interstitial C near the interface of amorphous HfO2 on amorphous InGaZn4O7, 0.4 Å into the amorphous HfO2 from interface 2, bonded to 3 O at charge +4, bonded to 2 O + 1 Zn at charge +2
functional: TASK
remark: one site in one model; one charge is only metastable; not converged with the cell's size; its depth differs with its charge; the same calculation in HSE06 missed its lab check
transition level above valence band of amorphous InGaZn4O7 (+4/+3): 3.61 eV
transition level above valence band of amorphous InGaZn4O7 (+4/+2): 2.34 eV